Q: What does r²SCAN+rVV10 give for AgAlTeS in I212121?
A: The formation energy is -0.61 eV per atom.

Q: What does r2SCAN give for Ca4As2S in I-42d?
A: The formation energy is -1.67 eV per atom.

Task: estimate the r²SCAN+rVV10 result for SrAl2Se2S2 in Cccm.
Answer: formation energy -1.58 eV per atom

Q: What does r2SCAN give for La(SeO4)F in C2/m?
A: The formation energy is -2.25 eV per atom.

Task: estimate the r2SCAN result for Eu(SeO3)Cl in Pnma.
Answer: formation energy -1.92 eV per atom

Q: What does r2SCAN give for Bi14O20(SO4) in Cm?
A: The formation energy is -1.34 eV per atom.

Task: estimate the r2SCAN result for CdGe2O5 in P-1.
Answer: formation energy -1.71 eV per atom

Q: What does r²SCAN+U give for ramsdellite MnO2 in Pnma?
A: The formation energy is -1.83 eV per atom.
Experiment gives it a formation enthalpy of -520.1 kJ/mol (orthorhombic, 298 K).

Q: What does r²SCAN+U give for monoclinic strontium cobalt tungstate?
A: The formation energy is -2.63 eV per atom.

Task: estimate the r2SCAN result for LaPdP in P63/mmc.
Answer: formation energy -1.44 eV per atom

Task: estimate the r2SCAN result for rubidium calcium hydride in Pm-3m.
Answer: formation energy -0.50 eV per atom

Q: What does r²SCAN+rVV10 give for In2ZrBr6 in P4/mnc?
A: The formation energy is -1.24 eV per atom.

Q: What does r2SCAN give for NiTi2S4 in C2/m?
A: The formation energy is -1.33 eV per atom.

Q: What does r²SCAN+rVV10 give for HgCd3S4 in Pmn21?
A: The formation energy is -0.64 eV per atom.

Q: What does r2SCAN give for hexagonal yttrium hydroxide?
A: The formation energy is -2.10 eV per atom.
Experimentally, it has a formation enthalpy of -1435 kJ/mol (298 K).

Q: What does r²SCAN+rVV10 give for TlTmTe2 in R-3m?
A: The formation energy is -1.21 eV per atom.

Q: What does r2SCAN give for antiperovskite Mg3AsN in Pm-3m?
A: The formation energy is -0.89 eV per atom.

Q: What does r2SCAN give for cesium lead fluoride in R3c?
A: The formation energy is -2.71 eV per atom.

Q: What does r²SCAN+U give for elpasolite Rb2NaCrF6?
A: The formation energy is -3.15 eV per atom.

Task: estimate the r2SCAN result for Ruddlesden–Popper Li2La2Ti3O10.
Answer: formation energy -3.35 eV per atom

Q: What does r2SCAN give for CuMg2O3 in C2/m?
A: The formation energy is -2.18 eV per atom.

Task: estimate the r²SCAN+U result for LiUO3 in R3c.
Answer: formation energy -3.17 eV per atom
Experiment gives it a formation enthalpy of -1522.3 kJ/mol, or -3.1555 eV/atom (298.15 K).

Task: estimate the r2SCAN result for Ta3O7F in Cmmm.
Answer: formation energy -3.10 eV per atom

Q: What does r²SCAN+U give for FeMoO4Cl in P4/nmm?
A: The formation energy is -1.70 eV per atom.

Task: estimate the r2SCAN result for PdCuAsO in P4/nmm.
Answer: formation energy -0.34 eV per atom

Task: estimate the r2SCAN result for La2WN4 in Fddd.
Answer: formation energy -1.41 eV per atom

Q: What does r²SCAN+rVV10 give for (H3O)Cl·2H2O in Cc?
A: The formation energy is -1.04 eV per atom.

Q: What does r²SCAN+rVV10 give for ZnMnTe2 in P-4m2?
A: The formation energy is -0.53 eV per atom.

Task: estimate the r2SCAN result for Y2CuAuO4 in P-6m2.
Answer: formation energy -2.52 eV per atom

Q: What does r²SCAN+U give for GdCrTeO6 in P-31c?
A: The formation energy is -2.38 eV per atom.

Task: estimate the r²SCAN+rVV10 result for AsP5 in Cm.
Answer: formation energy 0.03 eV per atom

Task: estimate the r²SCAN+rVV10 result for ordered In2Se0.5S2.5 in Pmmn.
Answer: formation energy -0.69 eV per atom